Computed values

crystal, symmetry, system, method, remark, result
Re2CrMn3, R-3m, -, DFT-r2SCAN, -, N(E) within ~0.2 eV of E_F 0.725 states/eV per atom; modulus of rigidity (Hill average) 170.6 GPa; E_Hill 439.9 GPa; elastic stiffness coefficient c11 573.0 GPa; elastic stiffness coefficient c12 245.3 GPa; elastic stiffness coefficient c13 223.2 GPa
LaY4, #87, -, WC, doubtful: it includes the strain energy of another functional's geometry, E − E(R-3m) 11.46 meV/atom
Fr2NiH4, I4/mmm, -, DFT-PBEsol, -, m_e* 0.50 m0
KNiO6I, #149, "+2.4% [0001] uniaxial strain, lateral dimensions fixed", DFT-PBEsol, -, strong-absorption edge at α = 10 × 10⁴ cm⁻¹ 1.521 eV; R(589 nm) 23.66 %; refractive index n (λ = 589 nm) 2.527; imaginary refractive index (589 nm) 0.895; refractive index n (λ = 193 nm) 1.281; imaginary refractive index (193 nm) 0.158
MnCoFe2, #123, +1.5% [001] uniaxial strain, rSCAN, -, net magnetization 1.97 μ_B/atom
Cd3MnS2Se2, #166, -, DFT-PBEsol, -, formation energy from the elements -0.45 eV atom⁻¹
PtNi2In, #119, -, DFT-PBEsol, -, N(E) within ~0.2 eV of E_F 1.265 states/eV per atom; average electron speed at the Fermi level 2.342 10⁵ m/s
Nb2GeSe2, #166, -3.6% [1-100] uniaxial strain, r²SCAN+D3(BJ), -, mean strain normal to the load axis 1.158 %